3C-carborundum, Na interstitial (Na_i)
functional: r2SCAN with HSE06 band edges
transition level below conduction band (+1/0): 0.04 eV

zinc-blende gallium(III) arsenide (space group F-43m), S dopant on an As site (S_As)
functional: HSE06
remark: further charges may be stable
transition level below conduction band (+1/0): 0.00 eV
observed: GaAs (F-43m): defect level below the conduction band 6.1 meV (for S, shallow donor)

zinc-blende indium(III) phosphide (space group F-43m), Ag interstitial (Ag_i)
functional: HSE06
transition level below conduction band (+1/0): 0.00 eV